Computed values

Calculations on a neutral Al monovacancy (VAl) (site 3 of 3) in InAl3O6 (space group #146) (40-atom cell) with DFT (PBEsol) yield an average outward displacement of the defect's nearest neighbors of 0.175 Å and a maximum host-atom displacement of 0.200 Å.